Simulation summary

We ran HSEsol on YSeS [#59] (superlattice with 2/2 periodicity) and found that its onset of the high-absorption region (α ≥ 10/μm) is 3.608 eV, its reflectance at 589 nm is 21.82 %, its 589 nm refractive index is 2.752, its imaginary part of the refractive index at 589 nm is 0.040, its 193 nm refractive index is 2.350 and its imaginary part of the refractive index at 193 nm is 1.747.
We ran r2SCAN+rVV10 on LaYZn2As2O2 [P4mm] (1 + 1 superlattice) and found that its onset of the high-absorption region (α ≥ 10/μm) is 2.667 eV, its reflectance at 589 nm is 31.26 %, its 589 nm refractive index is 3.536, its imaginary part of the refractive index at 589 nm is 0.043, its 193 nm refractive index is 1.437 and its imaginary part of the refractive index at 193 nm is 1.899.
We ran DFT (PBEsol) on BiCaSbO4 [#8] (superlattice with 1/1 periodicity) and found that its onset of the high-absorption region (α ≥ 10/μm) is 3.166 eV, its reflectance at 589 nm is 19.91 %, its 589 nm refractive index is 2.611, its imaginary part of the refractive index at 589 nm is 0.009, its 193 nm refractive index is 2.073 and its imaginary part of the refractive index at 193 nm is 1.661.
We ran CAM-B3LYP on K6OSeS [#156] (superlattice with 1/1 periodicity) and found that its onset of the high-absorption region (α ≥ 10/μm) is 6.390 eV, its reflectance at 589 nm is 6.287 %, its 589 nm refractive index is 1.669, its imaginary part of the refractive index at 589 nm is 0.000, its 193 nm refractive index is 2.090 and its imaginary part of the refractive index at 193 nm is 0.163.
We ran M11-L on magnesium sesquicarbide [#12] and found that its onset of the high-absorption region (α ≥ 10/μm) is 3.249 eV, its reflectance at 589 nm is 23.64 %, its 589 nm refractive index is 2.893, its imaginary part of the refractive index at 589 nm is 0.000, its 193 nm refractive index is 1.319 and its imaginary part of the refractive index at 193 nm is 1.140.
When Cu2GeSSe2 [#36] is calculated with HSEsol, the onset of the high-absorption region (α ≥ 10/μm) is 1.606 eV, the reflectance at 589 nm is 29.02 %, the 589 nm refractive index is 3.067, the imaginary part of the refractive index at 589 nm is 0.862, the 193 nm refractive index is 2.199 and the imaginary part of the refractive index at 193 nm is 1.359.
We ran N12-SX on Rb3Cs3TeSe5 [#157] (superlattice with 1/1 periodicity) and found that its onset of the high-absorption region (α ≥ 10/μm) is 3.949 eV, its reflectance at 589 nm is 10.84 %, its 589 nm refractive index is 1.982, its imaginary part of the refractive index at 589 nm is 0.001, its 193 nm refractive index is 1.990 and its imaginary part of the refractive index at 193 nm is 1.594.
When Ag2Tl2SeS [#11] (superlattice with 2/2 periodicity) is calculated with DFT (PBEsol), the onset of the high-absorption region (α ≥ 10/μm) is 0.971 eV, the reflectance at 589 nm is 41.91 %, the 589 nm refractive index is 4.011, the imaginary part of the refractive index at 589 nm is 1.584, the 193 nm refractive index is 1.376 and the imaginary part of the refractive index at 193 nm is 2.252.